DFT results

PBEsol run on SnFCl (P4/nmm) (remark: without LO-TO splitting) finished: top optical phonon = 281 cm⁻¹
PET-MAD-S 1.6 (machine-learned potential) run on InGaAl2Sb4 (Cm) finished: bulk modulus = 47 GPa
PBEsol run on tetragonal VFeN2 (P-4m2), -3% uniaxial deformation along [100] finished: computed band gap = 0.00 eV
PBE run on monoclinic TaVS5 (Pm) finished: volume = 27.7 Å³ per atom